| compound | symmetry | case | functional | remark | result |
|---|---|---|---|---|---|
| amorphous InGaZnO4 with a low mass density of 5.24 g cm⁻³ | - | O atom (bonded to 1 In and 2 Zn; 3.56 Å from the defect) at an O vacancy (charge 0; the missing O was bonded to 1 Ga and 3 Zn; nearest metals Ga at 1.6 Å, Zn at 1.7 Å, Zn at 2.5 Å, Zn at 2.6 Å and Zn at 3.7 Å) | LAK on r2SCAN geometries | such values missed their lab check; a learned potential made the glass | C_Q (e²qQ/h) of ¹⁷O 4.58 MHz |
| gaseous SiF2(NEt2) | - | name: (diethylamido)difluorosilicon | ωB97M-V//ωB97X-D3(BJ) | - | contribution of silicon 3s atomic orbitals to the molecular orbital that loses an electron on vertical ionization 27 %; contribution of nitrogen 2p atomic orbitals to the molecular orbital that loses an electron on vertical ionization 25 %; contribution of silicon 3p atomic orbitals to the molecular orbital that loses an electron on vertical ionization 24 %; contribution of fluorine 2p atomic orbitals to the molecular orbital that loses an electron on vertical ionization 10 %; contribution of carbon 2p atomic orbitals to the molecular orbital that loses an electron on vertical ionization 5 %; hole-orbital weight outside the occupied free-atom shells (vertical ionization) 6 % |
| fluorinated w-ZnO(10-10) (11.9 F/nm²) | - | ligand transfer F* + NbCl5 → Cl* + NbFCl4, which hands Cl to a top Zn atom (originally bonded to 4 F and 1 O), surface area of 1.34 nm² per cell | r2SCAN+rVV10 | a ligand has nearly transferred in the adsorbed state; the surface is metastable, as it has a lower form | zero-point correction to the activation barrier from the adsorbed state -0.01 eV; zero-point energy correction to the pre-reaction adsorption energy 0.03 eV |
| Al3Sc | Pm-3m | randomly placed Al vacancies, 12.0 per 100 lattice sites, or 16% of the Al sites, atoms at rest, averaged over directions | PBEsol + Kubo-Greenwood | not checked against measurements | electrical resistivity in the T → 0 limit 115 μΩ-cm; ρ_res/c (c = defect concentration) 9.6 μΩ cm per % of sites |
| the reaction RuCl2(CO)3* + Al* → RuCl(CO)3* + AlCl* on Al-terminated RuAl(100) | - | - | optB88-vdW//rev-vdW-DF2 | this method puts whole depositions too far uphill | reaction energy at infinite separation of the adsorbed species -0.55 eV |
| conversion of adsorbed CCHCH2CHC and adsorbed oxygen into adsorbed CCHCHCHC and adsorbed OH on Ir(111) | - | - | r2SCAN+rVV10//rev-vdW-DF2 | the same calculation in rev-vdW-DF2 missed its lab check; a much lower path may exist | E_a relative to separately adsorbed reactants 1.44 eV |
| the aqueous equilibrium C6H5O7³⁻ ⇌ C6H4O7⁴⁻ + H⁺ | - | ligand, in any protonation state: citrate | r2SCAN-D4/SMD//B3LYP-D4 with no outer waters and a literature proton hydration energy | the same calculation in ωB97M-V/SMD missed its lab check; the method's mean absolute error on like measurements is 3.4 log units | acidity constant pK_a at 25 °C 30.0 |
| excess K atom in non-crystalline ZrO2 | - | +1 charge state, Fermi level at the middle of the gap, averaged over supercells using the most stable site in each | DD-PBE0 on r2SCAN geometries | not checked against measurements; a learned potential made the glass | E_sol (ref. free K atom) -2.17 eV |
| pseudomorphic osmium on ruthenium (0001) | - | - | r2SCAN+rVV10 | - | ε_∥ vs. own hcp (0001) (+ tensile, − compressive) -1.2 % |
| splitting of chemisorbed Al(CH3)Cl2 into adsorbed Al(CH3)Cl and a chlorine adatom on Al-terminated Al3Ta(110) | - | - | r2SCAN+rVV10//rev-vdW-DF2 | this method puts whole depositions too far uphill | reaction energy at infinite separation of the adsorbed species 0.54 eV |
| organosilicate glass (SiCOH) with CH2 as a quarter of its bridges (modelled as Si32C16O48H32) | - | reaction Si-C + H2 → Si-H + H-C of one molecule with one Si-C bond, at one 1.86 Å bond picked as typical, with the attacked Si bonded to 2 O and 2 C, and the leaving C to 2 H and 2 Si at angles of 107°, 110° and 115° to the bond | r2SCAN+rVV10 | the glass is a bond-switching model; other bonds change too | zero-point correction to E_TS, with the free gas and the empty glass as reference 0.14 eV |
| O interstitial near the amorphous Al2O3/amorphous InGa3Zn2O8 interface | - | 1.2 Å into the amorphous Al2O3 from interface 2, bonded to 1 Ga + 1 O + 1 Zn at charge +2, bonded to 2 Al + 1 Zn at charge -2 | DFT-r2SCAN | one site in one model; includes a wider rearrangement of the stack; not converged with the cell's size; the same calculation in HSE06 missed its lab check | U_eff (q = -1) -0.35 eV |
| 4H-SiC (P63mc) with Sn on 6.25% of the Si sites (3.0×10²¹ cm⁻³) | - | periodic array of neutral dopants, site beside 4 C (hexagonal), at the undoped r2SCAN lattice, site symmetry 3m, no spin-orbit coupling | DFT-r2SCAN | the same calculation in HSE06 missed its lab check; another form is close in energy, and other methods may prefer it; other states lie between the host-like edges | computed E_g(doped) − E_g(undoped), taken between host-like band edges -0.058 eV |
| water attack on Si(GeH3)(SiH3)2–H (molecular model of SiGe) with Si–H bond scission in the aqueous phase | - | pure water, 3 explicit water molecules added, via the associative pathway | ωB97M-V/SMD//B3LYP-D4 | this method missed its lab check; the change with temperature is unreliable | Gibbs energy of activation at 80 °C taken as the largest increase from the reactants or any preceding minimum 150.6 kJ/mol; per-bond log10 TST rate (rate in s⁻¹) in water alone at T = 80 °C -9.4; Gibbs energy of activation at 160 °C taken as the largest increase from the reactants or any preceding minimum 164.1 kJ/mol; per-bond log10 TST rate (rate in s⁻¹) in water alone at T = 160 °C -6.8 |
| silicon | - | S-vacancy complex (V_Si–S_Si), charge -1, spin 1/2, about Cs symmetry, nucleus: Si with 4 Si at 2.36 Å, 4.09 Å from the atom with the most spin, mean of 2 alike | DFT-HSE06 | sensitive to the k-mesh; the isotropic part lacks core polarization | ²⁹Si principal hyperfine coupling constant (smallest in magnitude) -14.3 MHz; median-magnitude eigenvalue of A(²⁹Si) -14.6 MHz; ²⁹Si HF tensor principal value A_ii (largest in magnitude) -20.3 MHz |
| titanium disilicide | Cmcm, orthorhombic | antisite mixing between the sublattices, long-range order parameter S = 0.75, with 1 fully ordered and 0 fully disordered | r2SCAN on PBEsol geometries | - | approximate percentage of the projected density of states at E_F on Ti atoms 81 %; approximate percentage of the projected density of states at E_F on Si atoms 19 % |
| SiOCH model surface of methylated a-SiO2 (2.8 Si-CH3/nm², 1.4 OH/nm²) | - | reaction O-H* + Ru(tmm)(CO)3 → O-Ru(CO)3(tmm·H)* (Ru(tmm)(CO)3 = tricarbonyl(trimethylenemethane)ruthenium) at a full inhibitor layer of (dimethylamino)dimethyl(octyl)silane (bound by SiMe2(nOct)(NMe2) + H* → SiC10H23* + C2H7N; 0.7 per nm²), 10 Pa gas pressure, 1.45 nm² cell | transition-state theory on optB88-vdW//r2SCAN+rVV10 | not checked against measurements; one patch of a glass that a learned potential made; the product can fall back, so it assumes a further step that takes 1 s; the slab may have a lower form; with estimated vibrations | log10 of net reaction events per site per second at 150 °C, disregarding competing reactions -27.7; log10 of net reaction events per site per second at 250 °C, disregarding competing reactions -25.1; log10 of net reaction events per site per second at 350 °C, disregarding competing reactions -23.3 |
| gas-phase dissociative ionization e⁻ + Si(NH2)(NMe2)3 → Si(NMe2)3 + NH2⁺ + 2 e⁻ | - | - | B2GP-PLYP-D3(BJ)//ωB97X-D3(BJ) | not checked against measurements | thermochemical threshold at 0 K 15.76 eV |
| HCOOH(ads) → COOH(ads) + H(ads) on Mo(110) at a Cl precoverage of 8.9 nm⁻² | - | in-plane cell area 1.12 nm² | r2SCAN+rVV10//rev-vdW-DF2 | the same calculation in rev-vdW-DF2 missed its lab check on clean surfaces' barriers; the layer rearranges into a higher form than its reference, and a lower one may exist | transition-state energy relative to the adsorbed reactant 1.03 eV; reverse reaction barrier with respect to separately adsorbed products 1.20 eV; transition-state energy relative to the gas-phase reactant 0.74 eV |
| hydroxylated m-ZrO2(-111) with 4.5 bridging OH/nm² | - | reaction butanal → butanal* (bound by its C and its O), 10 Pa gas pressure, 1.33 nm² cell | transition-state theory on optB88-vdW//r2SCAN+rVV10 | r2SCAN+rVV10 missed its lab check on sticking probabilities; includes a rearrangement of the surface; with estimated vibrations | log10 of the surface reaction rate constant relative to the adsorbed state, k in s⁻¹, T = 250 °C 10.9 |
| rhodium silicide | P2_13, cubic | Rh vacancy | PBEsol + transition-state theory with r2SCAN vibrations | the same calculation in r2SCAN missed its lab check on diffusion in compounds | base-10 logarithm of the defect diffusivity in cm²/s at 300 °C -25.4 |
| gas-to-solid reaction forming one MoSi2(s) from MoBr4(g) and 2 Si2H6(g), with 2 SiBr2(g) and 6 H2(g) as by-products | - | - | RPBE//rev-vdW-DF2 | this method missed its lab check, putting depositions too far uphill | ΔE_el for the reaction -0.86 eV; Δ_rG at 200 °C, p_i = 1 bar for every gas -3.71 eV; Δ_rG at 300 °C, p_i = 1 bar for every gas -4.24 eV; Δ_rG at 400 °C, p_i = 1 bar for every gas -4.77 eV |
| gaseous SeCl(NH2) | - | name: amidochloroselenium | B2GP-PLYP-D3(BJ)//ωB97X-D3(BJ) | not checked against measurements | vertical ionization potential 9.07 eV; adiabatic ionization energy 8.68 eV; adiabatic electron affinity EA_ad (anion fragments into a weakly bound complex) 1.79 eV; VDE (fragmented anion, loosely held together) 4.38 eV |
| a-Si3N4 with 4.3 NH2/nm² and 4.3 NH/nm² | - | reaction [C4H7O2]* + MoO2Cl2 → Cl* + [C4H7O2]MoO2Cl at a full inhibitor layer of butanoic acid (bound by nPrCOOH + NH2* → C4H7O2* + NH3; 4.3 per nm²), less one molecule per cell,, 10 Pa gas pressure, 1.16 nm² cell | transition-state theory on r2SCAN+rVV10 | not checked against measurements; an unconfirmed saddle; its edge-sharing tetrahedra may be unusually reactive; one patch of a glass that a learned potential made; the slab has a lower form; with estimated vibrations | log₁₀ of the Arrhenius prefactor for the surface reaction starting from the adsorbed state, in s⁻¹, at 400 °C 13.2; log10 of the surface reaction rate constant relative to the adsorbed state, k in s⁻¹, T = 400 °C -0.2 |
| Ti-doped polar orthorhombic ZrO2 (Pca2₁) with Ti on 12.5% of cation sites | - | (001)-oriented film at 0% biaxial strain, single Zr28Ti4O64 special quasirandom structure | r2SCAN+rVV10 | not checked against measurements | cell parameter a 5.260 Å; lattice constant b 5.017 Å; c-axis lattice constant 5.057 Å |
| wurtzite GaN | P63mc | Mo on Ga's site, net spin 0 μB at charge +3 and 1 μB at charge +2 | DFT-HSE06 | such barriers missed their lab check, and real ones can be far lower | E_b (Marcus), electron capture, q = +3 1.20 eV; classical hole trapping barrier from configuration-coordinate potential energy curves, defect charge +2 before capture 0.02 eV; non-radiative hole-capture barrier by Marcus theory, starting from charge state +2 0.02 eV |
| clean (111) facet of Cu | - | reaction [C6H6N]* + Hf(NO3)4 → NO3* + [C6H6N]Hf(NO3)3 at a full inhibitor layer of aniline (bound by aniline → C6H6N* + ½ H2; 5.4 per nm²), less one molecule per cell,, A = 1.48 nm² per cell | rev-vdW-DF2//r2SCAN+rVV10 | not checked against measurements; a higher saddle may lie on the way; a surface atom is drawn up, over an unknown barrier; an unconfirmed saddle | ΔE_TS (vs. separated reactants) 2.35 eV; activation energy from the adsorbed state 2.80 eV |
| reaction SiClCH2CHCH2* → CH2CHCH2* + SiCl* on Si-terminated PtSi(011) (axes b < a < c) | - | - | harmonic transition-state theory on rev-vdW-DF2 | this method missed its lab check on barriers; the barrier may be far too high, as the path may not begin at the reactant's lowest pose | log10(k_1/s⁻¹), forward step, T = 200 °C 7.3; log10(k_1/s⁻¹), forward step, T = 300 °C 8.5; log10(k_1/s⁻¹), forward step, T = 400 °C 9.4; base-10 logarithm of the per-site reverse rate constant in s⁻¹ at 300 °C and unit coverages 10.1 |
| Si-doped polar orthorhombic (Pca2_1) Hf0.5Zr0.5O2 with Si on 3.12% of the cation sites and uncompensated vacancies on 1.56% of the O sites | - | zero stress, one Zr16Hf15SiO63 special quasirandom structure (SQS) | r2SCAN+rVV10 | - | theoretical density 8.011 g/cm³; effective polar phonon frequency 310 cm-1 |
| bare m-HfO2(-111) surface | - | ligand transfer O* + BF3 → O-BF2* + F*, which hands F to a top Hf atom (originally bonded to 6 O), surface area of 1.31 nm² per cell | rev-vdW-DF2//r2SCAN+rVV10 | not checked against measurements | binding energy of the reactant on the surface before reaction (negative if bound) -2.15 eV; reaction energy relative to the separated reactants -1.79 eV |
| bixbyite indium oxide | Ia-3, cubic | F at an interstitial site, charge 0, spin 1/2, about C1 symmetry, nucleus: O with 4 In at 2.14 to 2.23 Å, 2.67 Å from the atom with the most spin | PBEsol on HSE06 geometries | - | isotropic hyperfine interaction with the oxygen-17 nucleus -7.53 MHz; ¹⁷O axial hyperfine parameter b with A∥ = a + 2b -18.8 MHz; oxygen-17 quadrupole coupling constant (QCC) 0.07 MHz; spin-up minus spin-down electron count in the atom's Voronoi cell 0.117 electrons |
| HF-mediated Si–O bond scission in the SiO2 model cluster Si(OSiH3)F2-OSiH3 in water | - | with 4 extra explicit water molecules and 1 M etchant, via an associative route other than the lowest route identified | PBE0-D3(BJ)/SMD//B3LYP-D4 | this method missed its lab check | Gibbs energy of activation at 25 °C taken as the largest increase from the reactants or any preceding minimum 54.7 kJ/mol |